Relaxed structures from a DFT study of interstitial N at the C core of the 90° Shockley partial in SiC (F-43m)

They can include metastable forms and reference structures, such as a clean host or a free molecule. Learned potentials proposed many of the starting structures, and made any amorphous part.

The defect in the dipole's cell (C288NSi288, charge +1), relaxed in r2SCAN:
577
Lattice="15.0888 -15.1411 0.0158 16.9147 15.1411 -0.0209 0 0 12.3218" pbc="T T T"
Si 17.46 -12.284 0.011
C 12.052 -10.419 0.012
Si 13.838 -9.779 0.01
C 8.441 -7.888 0.017
C 13.823 -7.885 0.007
Si 15.608 -7.255 0.006
C 15.645 -5.363 0.005
C 20.932 -5.371 0.005
Si 22.706 -4.782 0.024
Si 6.602 -4.697 0.01
Si 17.43 -4.733 0.005
C 22.765 -2.879 0.029
C 27.854 -2.918 0.004
C 6.526 -2.806 0.005
C 17.536 -2.843 0.001
Si 2.88 -2.196 0.009
Si 14.028 -2.199 0.002
Si 19.324 -2.214 0.004
C 2.62 -0.309 0.031
C 14.286 -0.315 0.003
Si 0.818 0.321 0.003
Si 6.051 0.361 0.016
C 27.263 2.147 0.013
C 16.27 2.211 -0.002
C 21.655 2.166 -0.005
Si 18.067 2.846 -0.002
Si 29.048 2.828 -0.003
Si 12.819 2.898 -0.002
C 18.149 4.734 0
C 23.542 4.675 0.029
C 12.865 4.764 0.001
Si 25.348 5.326 0.008
Si 14.627 5.377 -0.001
Si 19.943 5.358 0.006
C 9.34 7.248 -0.009
C 14.637 7.254 0
C 19.965 7.253 0.001
Si 11.105 7.855 0.01
Si 16.401 7.887 -0.004
Si 21.755 7.886 0.005
C 11.083 9.725 0.031
C 16.366 9.774 -0.009
C 21.732 9.786 -0.005
Si 12.835 10.353 -0.001
Si 18.131 10.409 -0.01
C 18.035 12.298 -0.017
Si 14.485 12.902 -0.019
Si 10.909 0.5 0.137
Si 23.515 2.756 0.082
Si 24.544 -2.298 0.171
C 25.155 -0.481 0.77
Si 8.81 0.505 1.167
C 9.409 -2.734 1.449
C 26.657 -0.501 1.381
C 13.056 -12.938 1.548
C 14.739 -10.406 1.549
C 20.031 -10.365 1.53
Si 16.508 -9.771 1.548
C 11.13 -7.889 1.547
C 16.492 -7.884 1.545
C 21.777 -7.878 1.536
Si 12.93 -7.255 1.548
Si 23.548 -7.293 1.546
Si 18.262 -7.25 1.544
C 12.966 -5.354 1.548
C 18.293 -5.366 1.543
C 7.55 -5.3 1.547
Si 20.065 -4.752 1.546
Si 9.367 -4.662 1.508
Si 14.77 -4.73 1.547
C 20.148 -2.865 1.541
C 14.875 -2.837 1.548
Si 11.335 -2.153 1.527
Si 16.687 -2.204 1.543
C 22.167 -0.378 1.508
C 16.911 -0.316 1.536
Si 18.717 0.319 1.521
Si 30.198 0.31 1.517
C 3.261 2.229 1.533
C 13.642 2.218 1.539
C 18.943 2.205 1.537
C 8.446 2.32 1.465
Si 4.983 2.905 1.516
Si 10.197 2.947 1.523
Si 15.417 2.85 1.541
C 15.492 4.736 1.54
C 20.838 4.717 1.548
C 26.242 4.665 1.542
C 10.218 4.797 1.535
Si 6.697 5.403 1.506
Si 11.988 5.38 1.539
Si 17.27 5.37 1.54
C 11.99 7.244 1.546
C 17.29 7.26 1.538
C 22.666 7.251 1.548
Si 13.75 7.869 1.54
Si 19.07 7.893 1.539
C 13.72 9.745 1.54
C 19.043 9.787 1.534
Si 15.47 10.392 1.532
Si 20.823 10.43 1.534
C 15.381 12.277 1.521
Si 17.12 12.929 1.522
C 16.902 14.82 1.52
Si 14.819 -12.295 1.551
Si 11.133 -9.804 1.554
Si 7.544 -7.231 1.559
C 23.547 -5.441 1.554
Si 25.3 -4.842 1.615
C 3.828 -2.814 1.554
Si 21.919 -2.269 1.561
Si 26.994 -2.344 1.568
Si 5.613 -2.145 1.567
C 5.339 -0.257 1.613
C 11.75 -0.301 1.589
Si 3.484 0.343 1.563
Si 13.491 0.327 1.559
Si 26.272 2.731 1.562
Si 20.771 2.821 1.551
Si 22.648 5.332 1.57
C 25.28 -2.998 1.702
C 24.369 2.115 1.665
Si 23.91 0.245 1.923
C 9.088 -0.278 2.893
Si 8.6 -2.105 3.022
C 29.311 -0.339 3.017
Si 21.326 0.274 3.035
Si 27.456 0.263 2.974
Si 7.576 2.948 3.014
C 7.579 4.803 3.041
C 15.717 -12.927 3.09
Si 17.467 -12.286 3.093
C 12.053 -10.422 3.089
C 17.396 -10.402 3.087
Si 13.837 -9.781 3.088
Si 19.15 -9.76 3.081
C 8.442 -7.885 3.097
C 13.824 -7.887 3.087
C 19.132 -7.886 3.082
Si 15.608 -7.256 3.085
Si 20.895 -7.274 3.079
Si 10.237 -7.231 3.085
C 15.646 -5.366 3.084
C 20.905 -5.414 3.083
C 10.257 -5.304 3.071
Si 22.671 -4.848 3.088
Si 12.08 -4.705 3.087
Si 17.429 -4.735 3.083
Si 6.653 -4.638 3.093
C 22.678 -3.02 3.084
C 27.872 -2.92 3.101
C 12.162 -2.807 3.097
C 17.532 -2.846 3.081
C 6.647 -2.671 3.092
Si 2.873 -2.199 3.088
Si 14.017 -2.192 3.092
Si 19.318 -2.221 3.08
C 2.63 -0.308 3.088
C 14.283 -0.308 3.114
C 19.534 -0.332 3.062
Si 0.833 0.322 3.073
Si 10.859 0.346 3.091
Si 16.082 0.326 3.091
C 11.011 2.237 3.059
C 16.274 2.213 3.08
C 21.647 2.162 3.103
C 27.253 2.162 3.067
C 5.821 2.352 3.068
Si 18.07 2.848 3.079
Si 29.041 2.822 3.063
Si 12.784 2.853 3.074
C 12.844 4.733 3.078
C 18.152 4.74 3.08
C 23.541 4.687 3.131
Si 25.351 5.331 3.089
Si 9.341 5.398 3.071
Si 14.616 5.361 3.079
Si 19.948 5.367 3.085
C 14.63 7.242 3.079
C 9.34 7.253 3.077
C 19.974 7.268 3.08
Si 11.111 7.84 3.093
Si 16.397 7.881 3.078
Si 21.77 7.907 3.085
C 11.1 9.692 3.114
C 16.365 9.768 3.073
C 21.763 9.828 3.075
Si 12.84 10.346 3.089
Si 18.129 10.406 3.072
C 18.033 12.294 3.063
Si 14.485 12.911 3.056
Si 24.362 -2.353 3.248
Si 6.014 0.501 3.216
Si 23.524 2.771 3.19
C 23.832 -0.516 3.734
Si 8.105 0.51 4.252
C 22.297 -0.501 4.414
C 26.765 -0.386 4.528
C 8.435 2.321 4.549
C 13.043 -12.94 4.624
Si 14.813 -12.3 4.629
C 14.736 -10.41 4.629
C 20.029 -10.363 4.63
Si 11.152 -9.78 4.63
Si 16.505 -9.774 4.628
C 11.141 -7.874 4.623
C 16.489 -7.887 4.626
C 21.778 -7.879 4.619
Si 18.258 -7.255 4.622
Si 23.548 -7.287 4.633
Si 7.543 -7.232 4.637
Si 12.936 -7.249 4.625
C 12.972 -5.353 4.622
C 18.287 -5.374 4.623
C 23.549 -5.43 4.637
C 7.55 -5.303 4.633
Si 20.059 -4.767 4.62
Si 9.364 -4.664 4.623
Si 14.774 -4.73 4.624
C 20.135 -2.891 4.619
C 3.81 -2.833 4.624
C 14.882 -2.841 4.624
C 9.402 -2.736 4.62
Si 21.904 -2.33 4.605
Si 26.979 -2.28 4.615
Si 16.691 -2.204 4.621
Si 5.578 -2.146 4.629
C 16.926 -0.318 4.622
Si 3.421 0.334 4.648
Si 13.425 0.339 4.65
Si 18.721 0.32 4.604
Si 30.172 0.308 4.575
C 3.254 2.229 4.623
C 13.629 2.221 4.621
C 18.937 2.209 4.619
Si 15.413 2.848 4.619
Si 20.76 2.829 4.621
Si 26.346 2.81 4.635
Si 4.978 2.909 4.62
Si 10.191 2.9 4.597
C 15.489 4.735 4.621
C 20.833 4.725 4.628
C 26.28 4.711 4.621
C 10.214 4.767 4.607
Si 22.641 5.346 4.649
Si 6.698 5.4 4.592
Si 11.983 5.364 4.621
Si 17.268 5.368 4.62
C 11.991 7.228 4.628
C 17.288 7.257 4.619
C 22.663 7.26 4.631
Si 13.751 7.86 4.622
Si 19.068 7.889 4.62
C 13.726 9.733 4.621
C 19.038 9.78 4.614
Si 15.471 10.392 4.612
Si 20.817 10.421 4.614
C 15.384 12.282 4.6
Si 17.122 12.93 4.602
C 16.901 14.823 4.588
Si 25.31 -4.84 4.662
C 25.295 -2.989 4.702
Si 11.292 -2.155 4.652
C 5.165 -0.284 4.683
C 11.568 -0.27 4.696
C 24.562 2.139 4.732
Si 25.02 0.254 4.9
C 7.826 -0.285 5.962
Si 21.475 0.27 6.033
C 27.863 -2.924 6.15
Si 19.33 -2.219 6.148
Si 8.32 -2.139 6.094
C 19.613 -0.335 6.1
C 29.369 -0.342 6.126
Si 27.579 0.259 6.073
C 21.678 2.163 6.133
C 5.873 2.257 6.145
Si 7.586 2.934 6.102
C 7.577 4.792 6.127
Si 9.342 5.386 6.146
C 18.035 12.298 6.147
Si 14.486 12.905 6.136
C 15.71 -12.927 6.173
Si 17.459 -12.285 6.174
C 12.054 -10.417 6.171
C 17.395 -10.397 6.169
Si 13.838 -9.779 6.171
Si 19.148 -9.742 6.162
C 8.442 -7.885 6.178
C 13.824 -7.884 6.168
C 19.137 -7.867 6.163
Si 15.608 -7.255 6.167
Si 20.906 -7.255 6.159
Si 10.241 -7.242 6.165
C 15.645 -5.364 6.166
C 20.93 -5.379 6.163
C 10.272 -5.331 6.151
Si 22.702 -4.79 6.173
Si 6.602 -4.696 6.173
Si 12.089 -4.717 6.163
Si 17.431 -4.734 6.163
C 22.762 -2.903 6.171
C 6.526 -2.805 6.168
C 12.193 -2.825 6.162
C 17.536 -2.844 6.162
Si 2.879 -2.196 6.173
Si 14.029 -2.198 6.164
C 2.618 -0.309 6.196
C 14.287 -0.314 6.165
Si 0.815 0.321 6.17
Si 16.081 0.324 6.154
Si 6.051 0.361 6.178
C 16.27 2.212 6.16
C 27.271 2.152 6.162
C 11.067 2.346 6.153
Si 18.068 2.846 6.156
Si 23.536 2.758 6.208
Si 29.049 2.828 6.154
Si 12.818 2.898 6.161
C 18.148 4.735 6.162
C 23.547 4.678 6.187
C 12.864 4.764 6.164
Si 25.352 5.33 6.164
Si 14.626 5.377 6.163
Si 19.943 5.358 6.166
C 9.34 7.243 6.155
C 14.636 7.254 6.164
C 19.965 7.253 6.164
Si 11.11 7.838 6.167
Si 16.4 7.888 6.16
Si 21.755 7.887 6.168
C 11.094 9.697 6.183
C 16.366 9.774 6.156
C 21.732 9.787 6.158
Si 12.838 10.346 6.154
Si 18.131 10.409 6.154
Si 24.539 -2.347 6.271
Si 10.908 0.5 6.3
C 25.08 -0.534 6.647
Si 8.81 0.505 7.329
C 26.59 -0.505 7.453
C 9.409 -2.735 7.611
C 22.153 -0.366 7.625
C 8.446 2.32 7.627
C 13.051 -12.938 7.709
Si 14.816 -12.297 7.713
C 14.738 -10.407 7.71
C 20.031 -10.364 7.691
Si 11.132 -9.808 7.712
Si 16.507 -9.771 7.709
C 11.129 -7.891 7.708
C 16.492 -7.883 7.706
C 21.776 -7.877 7.697
Si 12.93 -7.256 7.709
Si 23.545 -7.293 7.708
Si 7.545 -7.235 7.72
Si 18.262 -7.249 7.704
C 12.966 -5.355 7.709
C 18.295 -5.365 7.703
C 23.546 -5.438 7.714
C 7.55 -5.302 7.709
Si 9.367 -4.663 7.67
Si 14.771 -4.731 7.707
Si 20.068 -4.75 7.7
C 20.156 -2.862 7.696
C 3.828 -2.814 7.717
C 14.878 -2.837 7.709
Si 21.927 -2.262 7.69
Si 26.991 -2.335 7.686
Si 11.335 -2.153 7.688
Si 16.691 -2.204 7.7
Si 5.612 -2.145 7.73
C 16.928 -0.317 7.69
Si 3.484 0.344 7.726
Si 13.493 0.328 7.72
Si 18.743 0.314 7.658
Si 30.17 0.309 7.678
C 3.261 2.23 7.695
C 13.642 2.219 7.702
C 18.952 2.2 7.69
Si 26.273 2.719 7.703
Si 20.781 2.809 7.69
Si 4.982 2.905 7.678
Si 10.196 2.947 7.685
Si 15.417 2.85 7.702
C 15.492 4.736 7.702
C 20.842 4.708 7.705
C 26.24 4.656 7.698
C 10.218 4.797 7.698
Si 22.651 5.324 7.726
Si 6.696 5.404 7.668
Si 11.987 5.379 7.703
Si 17.27 5.37 7.701
C 11.989 7.244 7.713
C 22.667 7.245 7.711
C 17.29 7.259 7.701
Si 13.748 7.872 7.704
Si 19.07 7.892 7.701
C 13.716 9.75 7.704
C 19.043 9.786 7.696
Si 15.466 10.395 7.695
Si 20.823 10.43 7.696
C 15.374 12.28 7.684
Si 17.114 12.93 7.685
C 16.885 14.821 7.684
Si 25.309 -4.873 7.751
C 25.304 -3.04 7.792
C 5.339 -0.257 7.775
C 11.751 -0.301 7.751
Si 23.933 0.211 7.81
C 24.375 2.075 7.798
C 9.088 -0.278 9.054
Si 27.37 0.254 9.141
C 17.397 -10.399 9.248
Si 13.834 -9.785 9.249
Si 19.151 -9.757 9.242
C 13.823 -7.889 9.248
C 19.136 -7.88 9.243
Si 15.608 -7.257 9.246
Si 20.899 -7.266 9.239
Si 10.235 -7.236 9.245
C 15.647 -5.366 9.245
C 20.912 -5.397 9.243
C 10.256 -5.308 9.232
Si 22.677 -4.827 9.247
Si 12.08 -4.707 9.248
Si 17.432 -4.734 9.242
C 22.713 -2.966 9.242
C 17.538 -2.845 9.241
Si 2.871 -2.198 9.249
Si 19.323 -2.22 9.23
Si 8.6 -2.106 9.183
C 2.626 -0.307 9.248
C 19.541 -0.334 9.22
C 29.263 -0.338 9.18
Si 0.827 0.323 9.232
Si 16.092 0.324 9.247
Si 21.314 0.282 9.151
C 11.011 2.237 9.22
C 16.278 2.211 9.239
C 27.233 2.153 9.225
C 5.822 2.354 9.229
Si 18.075 2.844 9.235
Si 29.033 2.813 9.222
Si 7.577 2.949 9.176
Si 12.785 2.854 9.236
C 12.844 4.735 9.242
C 18.155 4.735 9.239
C 7.579 4.806 9.202
Si 25.35 5.318 9.245
Si 9.341 5.401 9.233
Si 14.615 5.362 9.241
Si 19.95 5.36 9.244
C 14.629 7.244 9.242
C 9.338 7.258 9.24
C 19.976 7.263 9.24
Si 16.396 7.882 9.239
Si 21.771 7.902 9.245
C 16.362 9.769 9.234
C 21.764 9.825 9.236
Si 12.83 10.36 9.249
Si 18.127 10.406 9.233
C 18.029 12.295 9.225
Si 14.469 12.917 9.215
C 15.716 -12.926 9.251
Si 17.466 -12.285 9.254
C 12.047 -10.429 9.251
C 8.44 -7.894 9.257
Si 6.653 -4.64 9.254
C 27.847 -2.896 9.256
C 12.163 -2.808 9.257
C 6.648 -2.672 9.253
Si 24.456 -2.416 9.292
Si 14.019 -2.192 9.252
N 24.238 -0.645 9.309
C 14.289 -0.309 9.273
Si 10.859 0.346 9.252
C 21.644 2.152 9.264
Si 23.52 2.736 9.331
C 23.545 4.659 9.287
Si 11.109 7.847 9.259
C 11.091 9.705 9.28
Si 6.015 0.502 9.376
Si 8.105 0.511 10.412
C 23.598 -0.359 10.509
C 22.189 -0.398 10.695
Si 30.16 0.307 10.731
C 8.436 2.322 10.71
C 16.893 14.824 10.744
C 13.037 -12.941 10.785
Si 14.811 -12.301 10.79
C 14.735 -10.41 10.79
C 20.03 -10.359 10.791
Si 11.149 -9.788 10.792
Si 16.505 -9.773 10.789
C 11.137 -7.881 10.785
C 16.491 -7.884 10.787
C 21.78 -7.871 10.78
Si 12.934 -7.252 10.786
Si 18.262 -7.251 10.784
Si 23.548 -7.277 10.794
Si 7.543 -7.237 10.797
C 12.971 -5.355 10.783
C 18.293 -5.366 10.785
C 23.545 -5.412 10.8
C 7.549 -5.307 10.793
Si 20.066 -4.761 10.784
Si 25.301 -4.813 10.833
Si 9.364 -4.667 10.784
Si 14.774 -4.731 10.785
C 20.147 -2.868 10.782
C 3.81 -2.833 10.783
C 14.884 -2.842 10.785
C 9.402 -2.738 10.78
Si 21.92 -2.349 10.783
Si 26.972 -2.265 10.797
Si 11.292 -2.156 10.812
Si 16.693 -2.205 10.782
Si 5.578 -2.146 10.789
C 26.725 -0.378 10.763
C 5.165 -0.283 10.842
C 16.929 -0.319 10.782
Si 3.422 0.335 10.807
Si 13.428 0.339 10.808
Si 18.721 0.32 10.771
C 3.255 2.23 10.783
C 13.631 2.22 10.781
C 18.937 2.205 10.78
Si 15.415 2.847 10.778
Si 20.755 2.824 10.789
Si 26.346 2.794 10.793
Si 4.979 2.912 10.781
Si 10.191 2.902 10.758
C 15.49 4.734 10.78
C 20.834 4.718 10.788
C 26.27 4.697 10.785
C 10.214 4.77 10.767
Si 22.643 5.333 10.808
Si 6.699 5.404 10.753
Si 11.982 5.37 10.784
Si 17.27 5.366 10.779
C 11.988 7.237 10.793
C 17.289 7.255 10.778
C 22.664 7.25 10.789
Si 13.749 7.867 10.783
Si 19.069 7.887 10.779
C 13.719 9.743 10.781
C 19.039 9.779 10.772
Si 15.467 10.395 10.772
Si 20.817 10.42 10.773
C 15.374 12.285 10.759
Si 17.116 12.931 10.761
C 25.271 -2.933 10.867
C 11.57 -0.27 10.855
C 24.54 2.111 10.912
Si 25.069 0.286 11.391
C 7.826 -0.285 12.122
C 15.71 -12.927 12.331
C 17.396 -10.396 12.329
Si 19.149 -9.741 12.324
C 19.139 -7.864 12.324
Si 20.908 -7.251 12.322
Si 10.24 -7.244 12.326
C 10.271 -5.332 12.312
Si 12.089 -4.717 12.323
C 12.192 -2.826 12.322
Si 8.32 -2.139 12.254
C 19.577 -0.328 12.297
C 29.388 -0.345 12.293
Si 16.079 0.323 12.315
Si 21.394 0.286 12.305
Si 27.613 0.251 12.279
C 5.873 2.258 12.305
C 11.068 2.346 12.313
Si 7.586 2.936 12.262
C 7.578 4.794 12.287
Si 9.343 5.389 12.305
